First-principles data

Task: estimate the r2SCAN with HSE06 band edges result for magnesium on the dysprosium site (Mg_Dy) in Dy3CuGeSe7 (#173) (remark: further charges may be stable).
Answer: unpaired electrons outside 4f shells (charge 0) 1 and unpaired electrons outside 4f shells (charge -1) 0.00

Task: estimate the r2SCAN meta-GGA result for the (111) surface of LaMg3 (Fm-3m) (ending in Mg over Mg and Mg).
Answer: work function 2.82 eV

Q: What does r2SCAN meta-GGA give for the (110) surface of La2CoGa6 (#225) (2 Ga termination above La2CoGa2)?
A: The tensile surface stress averaged over directions is 0.4 N/m.

Task: estimate the r2SCAN meta-GGA result for the (10-10) surface of U2Ti (P6/mmm) (ending in U over Ti).
Answer: surface energy 2.57 J/m2

Task: estimate the r2SCAN with HSE06 band edges result for Li on Sr's site in tetragonal SrZrO3 (I4/mcm) (remark: further charges may be stable; The perfect crystal gains by a distortion that a defect or a carrier set off in another calculation, so it is probably unstable at 0 K, and these numbers are for the undistorted form).
Answer: transition level above valence band (0/-1) 1.03 eV and transition level below conduction band (0/-1) 4.19 eV

Task: estimate the r2SCAN with HSE06 band edges result for fluorine on the selenium site (F_Se) in ordered ZnSe0.875S0.125 (#216) (at (x, y, z) = (0.5, 0.25, 0.25), Wyckoff 24g).
Answer: transition level above valence band (+1/-1) 1.94 eV and transition level below conduction band (+1/-1) 0.53 eV

Q: What does r2SCAN meta-GGA give for the (10-10) surface of alpha-hexacelsian (barium aluminum silicate) (half a plane of BaO2 termination above AlSiO, from the bulk band edges)?
A: The electron affinity is 2.42 eV.

Q: What does r2SCAN meta-GGA give for the (001) surface of infinite-layer SrCuO2 (#123) (half a plane of Sr termination above CuO2)?
A: The moment within spheres of topmost atoms (Cu) is 0.44 μB.

Task: estimate the HSE06 hybrid DFT result for the (001) surface of K3BS3 (#14) (K termination above KS, from the bulk band edges).
Answer: electron affinity 0.75 eV

Q: What does HSE06 hybrid DFT give for Mg on Hf's site next to Sr on Hf's site in monoclinic HfO2 (P21/c) (remark: Mg_Hf–Sr_Hf(-4) may not be converged)?
A: The binding energy (positive if they attract) (Fermi level at mid-gap) is -0.62 eV and the binding energy (positive if they attract) (Fermi level at the conduction band's bottom) is -0.62 eV.

Q: What does r2SCAN meta-GGA give for the (0001) surface of SnNbSe2 (P63/mmc) (ending in Sn over Se)?
A: The work function is 3.38 eV.

Q: What does r2SCAN meta-GGA give for the (0001) surface of Ba4SrCa8 (#166) (Ba termination above Ca and Ca)?
A: The work function is 2.21 eV.

Task: estimate the r2SCAN meta-GGA result for the (103) surface of TlCu6S4 (#139) (S termination above Cu).
Answer: outer atoms move out from slab middle (S) 0.07 Å

Task: estimate the r2SCAN+U result for a random alloy of LaNi0.25Fe0.75O3 (R-3c) (remark: One of its two starts of the spins gave no result, and may have been far lower, so its energies are only upper limits).
Answer: mean sizes of spin moments in atomic spheres (Fe) 3.90 μB, mean sizes of spin moments in atomic spheres (Ni) 1.53 μB and mean sizes of spin moments in atomic spheres (O) 0.14 μB

Q: What does r2SCAN+rVV10 give for ordered InSe0.5S0.5 (#156)?
A: The layer thickness between outermost nuclei is 5.19 Å, the layer strain when freed is 0.2 %, the layer spacing in the crystal is 9.24 Å and the shortest contact between layers is 4.06 Å.

Q: What does r2SCAN with HSE06 band edges give for Zn on Sc's site in B-type Sc2O3 (C2/m) (site 4i at 0.47 0 0.18) (remark: further charges may be stable)?
A: The transition level above valence band (0/-1) is 1.01 eV and the transition level below conduction band (0/-1) is 4.22 eV.

Task: estimate the r2SCAN meta-GGA result for the (10-10) surface of TmRhSn (#189) (Tm termination above Rh).
Answer: tensile surface stress averaged over directions 1.7 N/m

Task: estimate the r2SCAN with HSE06 band edges result for a sulfur self-interstitial (S_i) in Mg2HgS3 (#43) (at the allowed chemical potentials that minimize its formation energy) (remark: further charges may be stable).
Answer: formation energy with Fermi level at valence band top (charge +2) -0.32 eV, formation energy with Fermi level at valence band top (charge +1) 0.56 eV, formation energy with Fermi level at valence band top (charge 0) 1.28 eV and formation energy with Fermi level at valence band top (charge -2) 6.93 eV

Q: What does r2SCAN meta-GGA give for the (310) surface of Zr5Te4 (#87) (Te (out of ZrTe) termination above Zr, Te, Zr (out of ZrTe) and Zr)?
A: The work function is 3.49 eV.

Q: What does r2SCAN meta-GGA give for the (01-12) surface of NiIr2F9 (#150) (IrF3 termination above F)?
A: The surface energy is 0.56 J/m2.

Task: estimate the r2SCAN meta-GGA result for the (010) surface of euclase (BeAlSiO4(OH)) (BeOH termination above O).
Answer: surface energy 0.72 J/m2

Task: estimate the r2SCAN+rVV10 with HSE06 band edges result for oxygen on the arsenic site (O_As) in HgInAsSe (#160) (at the allowed chemical potentials that minimize its formation energy).
Answer: formation energy with Fermi level at valence band top (charge +1) 1.07 eV and formation energy with Fermi level at valence band top (charge 0) 1.27 eV

Q: What does r2SCAN+U give for the (10-11) surface of Na2Mn3Cl8 (R-3m) (ending in half a plane of Cl over Na, from the bulk band edges)?
A: The electron affinity is 3.09 eV.

Q: What does r2SCAN with HSE06 band edges give for O vacancy in CaMg3(CO3)4 (R32) (site 18f at 0.01 0.21 0.18, in the growth that favours it most) (remark: further charges may be stable)?
A: The formation energy with Fermi level in mid gap is 2.48 eV.

Task: estimate the r2SCAN meta-GGA result for the (001) surface of tetragonal yttrium orthoniobate (2 O termination above YNb).
Answer: filled surface states above valence top 0.17 eV and tensile surface stress averaged over directions 1.6 N/m

Task: estimate the HSE06 hybrid DFT result for magnesium on the arsenic site (Mg_As) in anorpiment (diarsenic trisulfide) (#2) (Wyckoff 2i, at 0.06 0.14 0.33 in direct coordinates).
Answer: transition level above valence band (+1/-1) 1.07 eV and transition level below conduction band (+1/-1) 1.57 eV

Task: estimate the r2SCAN meta-GGA result for Co migration by the interstitial mechanism in MoS2 (P63/mmc) (bulk 2H, charge 0, unpaired electrons: 1).
Answer: migration barrier (within the (0 0 1) plane) 0.95 eV

Q: What does r2SCAN meta-GGA give for an arsenic–boron divacancy (Vac_As–Vac_B) in cubic boron monoarsenide (remark: v_As–v_B can rearrange into a lower defect; v_As(+1) can rearrange into a lower defect)?
A: The binding energy (positive if they attract) (v_As(+1) + v_B(0) → v_As–v_B(+1)) is 1.79 eV and the binding energy (positive if they attract) (v_As(+1) + v_B(-1) → v_As–v_B(0)) is 2.35 eV.

Task: estimate the r2SCAN meta-GGA result for the (100) surface of C15 ScCo2 (half a plane of Sc termination above 2 Co).
Answer: tensile surface stress averaged over directions 1.5 N/m

Q: What does r2SCAN with HSE06 band edges give for fluorine on the oxygen site (F_O) in Al4CO4 (aluminium tetraoxycarbide) (#36) (Wyckoff position 4a (0, 0.44, 0.7))?
A: The unpaired electrons (charge +1) is 0.00, the unpaired electrons (charge 0) is 1 and the unpaired electrons (charge -1) is 0.00.

Task: estimate the HSE06 hybrid DFT result for the (010) surface of NbMoO4 (#65) (O termination above NbMoO2, from the bulk band edges).
Answer: electron affinity 4.35 eV

Q: What does DD-RSH-CAM give for zirconium on the scandium site (Zr_Sc) in Sr6Sc2Al4O15 (#5)?
A: The transition level above valence band (+1/-1) is 6.51 eV and the transition level below conduction band (+1/-1) is 0.95 eV.